First-principles data

low-cristobalite SiO2(101) (single-silanol coverage: 4.9 nm⁻²), band of the antisymmetric deformation of CH3 bonded to Ga (4 modes per cell) at the reacting site after the step Hf-O-H* + GaMe3 → Hf-O-GaMe2* + CH4 (earlier: HfCl4 binds at O-H and loses Cl as HCl, then H2O replaces the grafted group's Cl with OH, releasing HCl (three times)), 1.6 nm² cell by r2SCAN+rVV10 (remark: not checked against measurements; the product may have lower forms) -> out-of-plane IR intensity per cell 1.0 km/mol